Relaxed structures from a DFT study of Hf on Si's site near the interface of monoclinic HfO2(001) on amorphous SiO2

They can include metastable forms and reference structures, such as a clean host or a free molecule. Learned potentials proposed many of the starting structures, and made any amorphous part.

A periodic cell (Hf51O178Si38), relaxed in r2SCAN:
267
Lattice="11.4649 0 0 0.1224 11.5557 0 0 0 26.6217" pbc="T T T"
O 10.485 1.903 0.096
O 0.589 4.121 0.066
O 2.881 8.695 0.07
O 7.903 9.008 0.126
O 3.429 11.352 0.133
O 1.209 6.764 0.224
O 6.051 4.225 0.284
O 2.761 2.322 0.536
O 0.58 9.342 0.52
O 7.428 0.32 0.693
O 9.765 5.242 0.732
O 5.51 7.073 0.699
Hf 5.629 11.514 0.806
Hf 3.601 6.837 0.871
Hf 9.988 9.085 0.999
Hf 0.768 2.282 1.235
Hf 7.696 4.579 1.185
Hf 9.108 0.869 1.418
Hf 4.679 3.265 1.39
Hf 0.197 5.63 1.644
Hf 2.405 10.14 1.56
O 3.578 4.984 1.736
Hf 6.85 8.054 1.672
O 1.178 0.355 1.79
O 8.275 2.774 1.783
O 5.858 9.767 1.9
O 10.667 7.422 2.023
O 5.474 1.538 2.389
O 10.128 10.755 2.413
O 7.774 6.221 2.45
O 3.302 8.408 2.55
O 0.937 3.811 2.568
O 8.628 8.727 2.721
O 10.808 1.81 2.751
O 6.286 4.109 2.805
O 3.894 11.039 2.756
O 1.689 6.332 2.887
O 8.159 0.643 3.316
O 3.551 2.924 3.255
O 10.421 5.208 3.338
O 1.269 9.796 3.295
O 5.898 7.627 3.48
Hf 0.218 0.06 3.665
Hf 7.149 2.384 3.682
Hf 2.631 4.683 3.734
Hf 9.524 7.028 3.722
Hf 4.847 9.396 3.743
Hf 3.984 1.116 4.046
Hf 1.792 7.991 4.146
Hf 8.679 10.366 4.102
Hf 10.879 3.408 4.179
Hf 6.34 5.747 4.172
O 1.95 0.842 4.412
O 8.869 3.117 4.496
O 4.343 5.447 4.482
O 6.667 10.081 4.451
O 11.248 7.632 4.579
O 5.883 1.369 5.039
O 1.333 3.686 5.127
O 8.243 5.976 5.123
O 10.562 10.599 5.056
O 3.669 8.294 5.162
O 11.166 1.512 5.348
O 4.382 10.774 5.343
O 6.612 3.83 5.38
O 2.085 6.124 5.446
O 8.963 8.436 5.375
O 3.611 2.084 5.922
O 1.383 9.016 5.945
O 8.294 11.331 5.941
O 10.518 4.393 6.01
O 5.978 6.638 6.057
Hf 1.607 1.775 6.299
Hf 6.293 10.998 6.296
Hf 8.496 4.096 6.355
Hf 3.951 6.393 6.389
Hf 10.867 8.661 6.354
Hf 9.921 0.453 6.718
Hf 5.343 2.785 6.721
Hf 3.129 9.694 6.75
Hf 0.797 5.099 6.808
Hf 7.725 7.384 6.791
O 2.157 11.484 7.047
O 8.971 2.264 7.123
O 4.386 4.566 7.143
O 6.727 9.156 7.095
O 11.331 6.889 7.239
O 6.231 1.079 7.66
O 1.676 3.381 7.729
O 10.902 10.313 7.656
O 8.599 5.685 7.782
O 4.024 7.99 7.772
O 4.801 10.554 7.931
O 0.116 1.323 7.958
O 7.032 3.659 7.998
O 9.369 8.228 8.03
O 2.469 5.947 8.056
O 8.848 0.114 8.528
O 2.035 9.334 8.52
O 4.304 2.459 8.55
O 11.187 4.743 8.651
O 6.686 7.061 8.689
Hf 7.927 1.899 8.905
Hf 5.687 8.834 8.941
Hf 1.108 11.143 8.885
Hf 3.343 4.232 8.982
Hf 10.25 6.546 9.074
Hf 4.726 0.623 9.289
Hf 0.185 2.92 9.383
Hf 7.12 5.233 9.444
Hf 9.408 9.859 9.358
Hf 2.517 7.584 9.457
O 2.729 0.277 9.673
O 7.417 9.562 9.715
O 9.657 2.465 9.862
O 5.115 4.906 9.865
O 0.554 7.132 9.92
O 11.29 10.146 10.213
O 6.614 0.855 10.254
O 2.054 3.188 10.316
O 8.985 5.411 10.424
O 4.454 7.75 10.397
O 7.353 3.31 10.545
O 5.156 10.246 10.508
O 0.482 1.012 10.559
O 2.852 5.618 10.643
O 9.714 7.947 10.712
O 4.342 1.625 11.087
O 2.136 8.859 11.117
O 8.992 10.974 11.139
O 11.277 3.87 11.27
Hf 2.34 1.213 11.541
O 6.729 6.12 11.509
Hf 9.238 3.627 11.598
Hf 4.727 5.927 11.636
Hf 7.087 10.465 11.597
Hf 0.142 8.271 11.708
Hf 6.157 2.202 11.804
Hf 10.776 11.546 11.841
Hf 3.885 9.469 11.904
Hf 1.591 4.587 12.03
Hf 8.435 7.022 12.343
O 7.556 8.757 12.352
O 3.052 11.146 12.362
O 5.03 3.848 12.509
O 1.486 6.894 12.575
O 11.01 9.843 12.721
O 9.66 1.658 12.81
O 7.229 0.669 12.885
O 2.561 2.884 12.864
O 4.035 7.712 13.006
O 7.63 3.074 13.067
O 9.392 4.926 13.091
O 10.501 7.075 13.142
O 5.494 10.495 13.073
O 0.712 0.644 13.168
O 3.31 5.39 13.273
O 4.791 1.575 13.629
Si 4.02 3.087 13.563
Si 2.741 6.882 13.59
Si 8.268 1.702 13.66
O 0.518 4.787 13.652
Si 10.63 5.595 13.911
Si 5.051 0.017 14.238
O 8.048 6.868 14.31
O 1.614 9.79 14.261
Si 0.853 11.259 14.475
O 3.911 3.508 15.076
O 2.332 7.373 15.079
O 3.955 10.942 15.054
O 10.817 10.991 15.089
O 8.215 1.646 15.285
O 6.15 0.207 15.395
O 10.462 5.434 15.508
Si 1.613 8.757 15.528
O 8.955 9.049 15.451
O 1.573 0.38 15.71
Si 8.197 7.615 15.71
O 11.521 8.569 15.898
Si 10.337 9.695 15.955
Si 6.906 1.338 16.248
Si 2.942 11.063 16.291
O 6.736 7.812 16.355
O 6.016 2.694 16.453
Si 4.624 3.54 16.513
O 2.429 9.559 16.691
O 4.803 5.11 16.835
O 8.982 6.855 16.943
Si 10.235 5.844 17.043
O 3.526 0.252 17.528
O 3.552 2.908 17.537
O 10.15 10.159 17.473
O 0.071 6.599 17.644
O 4.556 7.671 17.637
O 7.215 0.715 17.711
Si 6.079 8.246 17.75
O 6.333 9.828 17.848
Si 4.157 6.122 17.929
O 2.569 5.972 18.039
O 10.014 4.583 18.078
Si 3.127 1.593 18.356
O 1.544 1.521 18.621
Si 7.031 11.004 18.71
Si 1.171 6.277 18.774
Si 10.038 10.419 19.044
O 6.655 7.59 19.141
O 4.851 5.673 19.322
O 10.785 0.169 19.391
O 8.455 10.593 19.384
Si 10.712 4.2 19.519
O 0.663 4.988 19.607
Si 0.4 1.302 19.747
O 3.981 1.633 19.711
O 11.001 2.647 19.77
O 1.323 7.535 19.761
O 10.7 9.191 19.877
O 5.934 11.281 19.861
Si 6.147 6.332 20.022
O 7.35 5.28 20.175
Si 0.665 8.778 20.528
O 1.743 9.996 20.46
Si 4.784 0.642 20.696
O 9.77 4.604 20.759
O 1.171 0.911 21.14
Si 8.318 4.8 21.39
O 5.598 6.687 21.529
O 3.75 11.385 21.521
O 5.766 1.516 21.615
Si 2.139 11.131 21.562
O 5.136 4.04 21.838
O 7.678 3.417 22.015
O 0.432 8.419 22.095
Si 6.175 2.884 22.332
Si 4.955 5.519 22.474
O 8.404 5.946 22.525
O 3.458 5.755 22.969
O 1.629 10.563 23.013
Si 0.651 9.306 23.428
O 5.815 5.527 23.846
O 5.99 2.539 23.913
Hf 7.36 6.586 24.043
O 10.682 9.797 23.981
O 10.17 0.736 24.316
O 6.891 8.425 24.34
O 11.325 3.008 24.416
O 1.588 4.935 24.354
Si 3.156 5.235 24.497
O 8.23 10.59 24.536
O 3.507 1.404 24.601
O 1.264 8.397 24.614
Si 9.782 10.834 24.82
Si 4.735 2.464 24.909
O 3.944 3.87 24.907
O 10.549 5.442 24.861
Si 0.303 4.408 25.098
Si 11.115 1.645 25.213
Si 7.185 9.646 25.357
O 3.508 6.301 25.611
O 1.118 1.063 25.701
O 8.061 5.891 25.767
O 5.867 10.439 25.771
Si 2.746 1.108 26.004
Si 9.666 6.152 26.005
O 10.036 7.695 26.082
Si 1.379 8.249 26.21
O 5.162 1.897 26.39
O 9.978 10.827 26.434

A periodic cell (Hf51O178Si38, charge -1, net moment 1 μB), relaxed in r2SCAN:
267
Lattice="11.4649 0 0 0.1224 11.5557 0 0 0 26.6217" pbc="T T T"
O 10.475 1.896 0.101
O 0.576 4.119 0.069
O 2.862 8.695 0.072
O 7.887 9.004 0.126
O 3.417 11.352 0.131
O 1.184 6.763 0.219
O 6.046 4.226 0.279
O 2.748 2.324 0.535
O 0.563 9.344 0.526
O 7.415 0.311 0.703
O 9.752 5.244 0.726
O 5.484 7.073 0.71
Hf 5.613 11.512 0.822
Hf 3.576 6.839 0.892
Hf 9.97 9.087 1.009
Hf 0.757 2.282 1.245
Hf 7.686 4.577 1.188
Hf 9.093 0.87 1.431
Hf 4.675 3.268 1.398
Hf 2.393 10.143 1.567
O 3.567 4.978 1.73
Hf 0.181 5.63 1.652
Hf 6.834 8.049 1.679
O 1.167 0.358 1.789
O 8.266 2.773 1.78
O 5.845 9.765 1.899
O 10.648 7.421 2.018
O 5.465 1.537 2.39
O 7.762 6.221 2.447
O 10.116 10.753 2.413
O 3.293 8.411 2.549
O 0.925 3.812 2.571
O 8.612 8.729 2.722
O 10.797 1.81 2.754
O 6.274 4.108 2.798
O 3.888 11.043 2.75
O 1.688 6.338 2.872
O 8.154 0.648 3.326
O 3.546 2.928 3.258
O 10.414 5.213 3.341
O 1.261 9.802 3.297
O 5.892 7.633 3.485
Hf 0.205 0.065 3.678
Hf 7.137 2.388 3.693
Hf 2.619 4.685 3.741
Hf 9.51 7.032 3.733
Hf 4.838 9.402 3.752
Hf 3.972 1.119 4.058
Hf 8.667 10.365 4.118
Hf 10.868 3.409 4.193
Hf 6.331 5.746 4.179
Hf 1.781 7.994 4.155
O 1.938 0.845 4.409
O 6.653 10.093 4.447
O 8.858 3.124 4.49
O 4.33 5.457 4.468
O 11.236 7.641 4.571
O 5.876 1.374 5.04
O 1.326 3.691 5.126
O 8.233 5.982 5.12
O 10.553 10.607 5.059
O 3.659 8.302 5.159
O 4.37 10.781 5.341
O 11.156 1.518 5.352
O 6.6 3.834 5.367
O 2.074 6.132 5.434
O 8.953 8.444 5.371
O 3.6 2.077 5.923
O 1.371 9.016 5.945
O 10.507 4.385 6.017
O 8.283 11.317 5.956
O 5.965 6.634 6.053
Hf 1.595 1.778 6.312
Hf 6.278 11.004 6.311
Hf 8.48 4.085 6.369
Hf 3.938 6.396 6.393
Hf 10.852 8.667 6.362
Hf 9.902 0.468 6.742
Hf 5.338 2.789 6.734
Hf 0.784 5.108 6.816
Hf 7.71 7.388 6.802
Hf 3.118 9.697 6.761
O 2.143 11.484 7.045
O 8.938 2.254 7.111
O 4.361 4.563 7.119
O 6.711 9.161 7.084
O 11.316 6.895 7.227
O 6.216 1.076 7.663
O 1.664 3.383 7.724
O 10.89 10.312 7.663
O 8.591 5.681 7.776
O 4.012 7.991 7.767
O 4.786 10.551 7.931
O 0.11 1.323 7.96
O 7.008 3.66 7.975
O 2.457 5.954 8.045
O 9.355 8.231 8.027
O 4.293 2.469 8.547
O 2.024 9.337 8.522
O 8.861 0.131 8.56
O 11.205 4.769 8.654
O 6.676 7.081 8.669
Hf 5.674 8.837 8.947
Hf 1.092 11.146 8.896
Hf 7.899 1.903 8.959
Hf 3.332 4.24 8.983
Hf 10.232 6.547 9.087
Hf 4.719 0.632 9.3
Hf 0.184 2.934 9.39
Hf 7.121 5.239 9.439
Hf 9.403 9.858 9.373
Hf 2.504 7.582 9.464
O 2.715 0.273 9.67
O 7.411 9.564 9.708
O 9.652 2.574 9.765
O 5.078 4.964 9.821
O 0.539 7.144 9.917
O 6.595 0.802 10.247
O 11.291 10.144 10.225
O 2.071 3.18 10.315
O 8.974 5.453 10.433
O 4.435 7.755 10.391
O 7.241 3.418 10.509
O 5.147 10.235 10.515
O 0.465 1.014 10.568
O 2.815 5.621 10.643
O 9.709 7.964 10.711
O 4.351 1.603 11.09
O 2.124 8.847 11.125
O 8.997 10.95 11.156
O 11.276 3.827 11.276
Hf 2.352 1.206 11.536
O 6.702 6.128 11.492
Hf 9.171 3.529 11.575
Hf 4.715 5.905 11.625
Hf 7.085 10.445 11.61
Hf 0.132 8.26 11.716
Hf 6.226 2.177 11.803
Hf 3.881 9.454 11.905
Hf 10.775 11.538 11.864
Hf 1.572 4.559 12.029
Hf 8.431 6.976 12.308
O 7.551 8.726 12.336
O 3.042 11.131 12.357
O 5.045 3.85 12.481
O 1.465 6.891 12.594
O 11.018 9.831 12.741
O 7.252 0.6 12.939
O 9.683 1.628 12.868
O 2.575 2.865 12.867
O 4.026 7.694 13.005
O 7.601 3.045 13.149
O 9.354 4.893 13.057
O 10.479 7.043 13.133
O 5.484 10.467 13.087
O 0.716 0.628 13.19
O 3.294 5.373 13.267
Si 4.05 3.075 13.53
O 4.815 1.564 13.625
Si 2.733 6.863 13.586
Si 8.273 1.664 13.685
O 0.498 4.761 13.651
Si 10.59 5.545 13.876
Si 5.062 0.012 14.235
O 8.011 6.827 14.289
O 1.619 9.773 14.277
Si 0.848 11.239 14.488
O 3.955 3.51 15.048
O 2.341 7.351 15.086
O 3.948 10.961 15.052
O 10.816 10.963 15.114
O 8.228 1.605 15.319
O 6.135 0.188 15.424
O 8.969 8.996 15.408
O 10.419 5.387 15.482
Si 1.625 8.734 15.534
O 1.557 0.353 15.738
Si 8.182 7.581 15.677
O 11.536 8.55 15.923
Si 10.331 9.652 15.948
Si 6.909 1.318 16.26
O 6.732 7.819 16.343
Si 2.942 11.046 16.292
O 6.026 2.679 16.475
Si 4.634 3.524 16.495
O 2.451 9.535 16.694
O 4.801 5.091 16.848
O 8.955 6.82 16.924
Si 10.203 5.802 17.012
O 3.512 0.227 17.546
O 3.543 2.886 17.501
O 10.079 10.086 17.47
O 11.509 6.548 17.621
O 4.553 7.652 17.635
O 7.207 0.7 17.731
Si 6.076 8.228 17.742
Si 4.143 6.106 17.927
O 6.321 9.809 17.872
O 2.552 5.963 18.033
O 9.98 4.547 18.06
Si 3.117 1.587 18.34
O 1.533 1.535 18.609
Si 7.017 10.992 18.723
Si 1.141 6.242 18.754
Si 10.013 10.389 19.032
O 6.651 7.56 19.13
O 10.787 0.135 19.327
O 4.819 5.667 19.333
O 8.44 10.586 19.41
Si 10.682 4.167 19.496
O 0.642 4.942 19.579
Si 0.379 1.279 19.713
O 3.966 1.64 19.702
O 10.956 2.61 19.754
O 1.271 7.494 19.755
O 10.673 9.176 19.889
O 5.918 11.28 19.872
Si 6.128 6.314 20.018
O 7.322 5.251 20.171
Si 0.638 8.747 20.527
O 1.728 9.956 20.452
Si 4.758 0.643 20.689
O 9.75 4.583 20.74
O 1.136 0.878 21.11
Si 8.3 4.78 21.38
O 5.593 6.683 21.529
Si 2.111 11.107 21.541
O 3.719 11.376 21.499
O 5.725 1.514 21.627
O 5.124 4.042 21.853
O 7.662 3.398 22.01
O 0.414 8.396 22.098
Si 6.156 2.878 22.339
Si 4.948 5.524 22.484
O 8.392 5.932 22.509
O 3.453 5.765 22.982
O 1.605 10.549 22.997
Si 0.627 9.296 23.425
O 5.985 2.535 23.92
O 5.815 5.538 23.852
Hf 7.363 6.594 24.032
O 10.657 9.795 23.964
O 10.161 0.732 24.317
O 6.883 8.43 24.336
O 11.3 3.009 24.422
O 1.583 4.915 24.351
Si 3.146 5.237 24.509
O 8.213 10.595 24.538
O 3.498 1.41 24.604
O 1.243 8.402 24.618
Si 9.767 10.831 24.82
Si 4.729 2.466 24.918
O 3.946 3.875 24.905
O 10.548 5.451 24.86
Si 0.292 4.407 25.102
Si 11.102 1.642 25.219
Si 7.17 9.648 25.363
O 3.486 6.302 25.623
O 1.109 1.061 25.692
O 8.057 5.896 25.751
O 5.852 10.442 25.775
Si 2.735 1.11 26.007
Si 9.659 6.159 26.003
O 10.023 7.703 26.075
Si 1.359 8.251 26.216
O 5.153 1.898 26.396
O 9.967 10.82 26.43

A periodic cell (Hf51O178Si38, charge +2), relaxed in r2SCAN:
267
Lattice="11.4649 0 0 0.1224 11.5557 0 0 0 26.6217" pbc="T T T"
O 0.629 4.142 0.029
O 10.531 1.88 0.072
O 2.949 8.701 0.062
O 3.481 11.372 0.131
O 6.061 4.498 0.204
O 1.393 6.763 0.209
O 7.945 8.93 0.238
O 2.773 2.331 0.482
O 0.612 9.322 0.476
O 7.45 0.319 0.686
O 9.8 5.224 0.668
O 5.49 7.121 0.714
Hf 5.672 11.485 0.819
Hf 10.018 9.04 0.995
Hf 3.399 6.873 1.129
Hf 0.789 2.282 1.218
Hf 7.814 4.58 1.186
Hf 9.145 0.828 1.399
Hf 4.727 3.259 1.433
Hf 0.182 5.614 1.613
Hf 2.428 10.171 1.554
O 8.298 2.749 1.734
O 3.64 4.963 1.724
O 1.206 0.356 1.765
Hf 6.9 8.065 1.816
O 10.72 7.399 2.03
O 5.906 9.769 1.952
O 5.481 1.51 2.397
O 10.151 10.717 2.404
O 0.953 3.824 2.537
O 7.795 6.175 2.468
O 3.339 8.409 2.555
O 10.834 1.795 2.73
O 6.293 4.06 2.739
O 1.813 6.352 2.78
O 8.665 8.679 2.768
O 3.906 11.012 2.767
O 3.555 2.904 3.202
O 8.185 0.619 3.3
O 10.447 5.185 3.295
O 1.293 9.783 3.273
O 5.867 7.582 3.499
Hf 0.23 0.049 3.669
Hf 7.166 2.344 3.681
Hf 2.631 4.652 3.747
Hf 9.561 6.997 3.765
Hf 4.864 9.408 3.796
Hf 3.994 1.102 4.061
Hf 8.705 10.356 4.13
Hf 10.887 3.38 4.183
Hf 6.347 5.688 4.202
Hf 1.792 7.995 4.182
O 1.961 0.822 4.402
O 8.876 3.108 4.472
O 4.347 5.399 4.475
O 6.689 10.038 4.473
O 11.279 7.587 4.595
O 5.899 1.359 5.033
O 1.341 3.67 5.105
O 8.255 5.963 5.119
O 10.582 10.593 5.053
O 3.671 8.294 5.165
O 11.176 1.505 5.337
O 6.621 3.82 5.355
O 2.088 6.111 5.411
O 8.995 8.415 5.394
O 4.402 10.777 5.356
O 3.613 2.093 5.892
O 1.385 9.014 5.939
O 8.304 11.323 5.935
O 10.521 4.388 5.985
O 5.98 6.609 6.049
Hf 1.612 1.757 6.312
Hf 6.309 10.979 6.33
Hf 8.503 4.08 6.368
Hf 3.951 6.373 6.405
Hf 10.87 8.643 6.392
Hf 9.929 0.447 6.738
Hf 5.345 2.775 6.735
Hf 0.793 5.087 6.822
Hf 7.724 7.368 6.817
Hf 3.133 9.682 6.784
O 2.166 11.474 7.049
O 8.975 2.254 7.121
O 4.391 4.555 7.145
O 6.734 9.14 7.107
O 11.342 6.88 7.253
O 6.224 1.062 7.659
O 1.666 3.364 7.711
O 10.898 10.296 7.656
O 8.594 5.663 7.775
O 4.022 7.966 7.772
O 4.801 10.528 7.942
O 0.113 1.303 7.952
O 7.023 3.639 7.987
O 9.368 8.206 8.045
O 2.463 5.925 8.05
O 8.838 0.096 8.523
O 4.285 2.438 8.529
O 2.023 9.312 8.521
O 11.174 4.724 8.634
O 6.679 7.042 8.686
Hf 7.915 1.884 8.92
Hf 1.094 11.126 8.902
Hf 3.332 4.215 9
Hf 5.675 8.813 8.97
Hf 10.239 6.525 9.1
Hf 4.707 0.609 9.304
Hf 0.168 2.906 9.392
Hf 9.386 9.845 9.383
Hf 7.098 5.215 9.464
Hf 2.5 7.562 9.488
O 2.713 0.256 9.673
O 7.399 9.544 9.73
O 9.643 2.446 9.863
O 5.097 4.882 9.877
O 0.54 7.097 9.944
O 11.271 10.139 10.214
O 6.596 0.847 10.255
O 2.031 3.184 10.301
O 8.97 5.393 10.418
O 4.44 7.738 10.405
O 7.337 3.295 10.54
O 5.14 10.235 10.527
O 0.462 0.998 10.554
O 2.84 5.607 10.661
O 9.703 7.928 10.729
O 4.314 1.631 11.069
O 2.116 8.832 11.128
O 8.969 10.96 11.145
O 11.256 3.861 11.271
Hf 2.313 1.201 11.544
O 6.71 6.1 11.506
Hf 9.216 3.607 11.61
Hf 7.062 10.452 11.625
Hf 4.704 5.905 11.669
Hf 0.121 8.243 11.743
Hf 6.129 2.193 11.811
Hf 3.868 9.453 11.924
Hf 10.754 11.536 11.85
Hf 1.547 4.594 12.061
Hf 8.418 7.006 12.355
O 7.527 8.741 12.36
O 3.028 11.133 12.354
O 4.999 3.845 12.524
O 1.468 6.867 12.599
O 10.99 9.829 12.718
O 9.632 1.656 12.81
O 2.522 2.879 12.836
O 7.206 0.661 12.887
O 4.012 7.684 13.016
O 7.601 3.067 13.059
O 9.358 4.918 13.088
O 5.455 10.48 13.104
O 0.691 0.643 13.16
O 10.48 7.057 13.181
O 3.281 5.37 13.314
O 4.766 1.569 13.591
Si 3.972 3.07 13.555
Si 2.718 6.868 13.626
Si 8.24 1.7 13.667
O 0.472 4.774 13.685
Si 10.576 5.569 13.957
Si 5.008 0.027 14.249
O 8.047 6.863 14.311
O 1.581 9.809 14.277
Si 0.811 11.275 14.482
O 3.781 3.393 15.082
O 2.299 7.397 15.1
O 3.899 11.021 15.09
O 10.763 11.01 15.062
O 8.173 1.678 15.29
O 6.116 0.235 15.39
O 8.931 9.071 15.46
O 10.357 5.358 15.551
Si 1.585 8.787 15.553
O 1.494 0.406 15.729
Si 8.173 7.639 15.698
O 11.496 8.62 15.95
Si 10.302 9.738 15.973
Si 6.849 1.384 16.239
O 6.684 7.848 16.272
Si 2.874 11.117 16.321
O 5.951 2.74 16.428
Si 4.539 3.555 16.484
O 4.659 5.158 16.666
O 2.409 9.595 16.707
O 8.938 6.886 16.949
Si 10.16 5.84 17.078
O 10.106 10.252 17.477
O 3.39 0.331 17.579
O 3.513 2.987 17.588
O 11.521 6.547 17.593
O 4.521 7.681 17.619
O 7.137 0.764 17.705
Si 6.046 8.261 17.677
Si 4.11 6.123 17.848
O 6.292 9.839 17.823
O 2.539 5.977 18.114
O 9.894 4.688 18.244
Si 3.019 1.688 18.394
O 1.434 1.696 18.683
Si 6.957 11.038 18.679
Si 1.116 6.321 18.777
O 6.703 7.545 19.006
Si 9.964 10.523 19.046
O 4.922 5.573 19.141
O 10.683 0.296 19.407
O 8.376 10.664 19.378
Si 10.618 4.332 19.68
O 0.568 5.119 19.725
O 1.24 7.643 19.677
Si 0.296 1.421 19.808
O 3.876 1.686 19.754
O 5.827 11.305 19.802
Si 6.158 6.301 19.858
O 10.605 9.293 19.898
O 10.897 2.774 19.951
O 7.311 5.222 20.184
O 1.637 10.078 20.423
Si 0.581 8.848 20.491
Si 4.674 0.626 20.662
O 9.699 4.774 20.983
O 1.085 0.972 21.179
O 5.535 6.708 21.321
Si 8.171 4.688 21.436
Si 2.051 11.175 21.543
O 3.662 11.37 21.497
O 5.641 1.429 21.662
O 7.65 3.224 21.903
O 5.15 4.005 21.879
O 0.419 8.431 22.062
Si 6.148 2.77 22.317
Si 5.218 5.542 22.353
O 7.872 5.728 22.786
O 1.6 10.578 23.004
O 3.957 5.901 23.267
O 6.556 5.491 23.433
Si 0.667 9.292 23.403
O 6.076 2.478 23.919
O 10.732 9.764 24.029
O 10.079 0.685 24.353
O 11.414 2.965 24.396
O 1.713 4.963 24.385
O 8.232 10.211 24.518
O 3.579 1.418 24.627
Si 3.277 5.207 24.58
O 1.339 8.367 24.568
O 10.557 5.397 24.811
Si 9.732 10.731 24.82
Si 4.84 2.409 24.932
O 4.156 3.888 24.893
O 6.564 8.012 24.866
Si 0.344 4.395 25.058
Si 11.119 1.586 25.174
Si 7.146 9.418 25.451
O 1.138 0.99 25.634
Hf 5.993 6.27 25.55
O 3.817 6.21 25.73
O 5.923 10.383 25.816
O 7.982 5.843 25.893
Si 9.602 6.133 25.905
Si 2.747 1.094 25.983
O 10.071 7.64 26.08
Si 1.451 8.274 26.165
O 5.287 1.969 26.435
O 9.933 10.783 26.437
